## 4H-silicon carbide, scandium–beryllium defect pair (Sc_Si–Be_Si), 4H polytype, charge 0, spin 1/2, on the quasi-cubic site of Si and the quasi-cubic site of Si, about C1 symmetry, nucleus: C with 4 Si at 1.87 to 1.89 Å, 3.62 Å from the atom with the most spin
r²SCAN on HSE06 geometries results
remark: in a test radical the isotropic part was over 25% off the all-electron value
isotropic ¹³C hyperfine coupling constant: 11.3 MHz
¹³C anisotropic hyperfine parameter b (A∥ = a + 2b): 3.06 MHz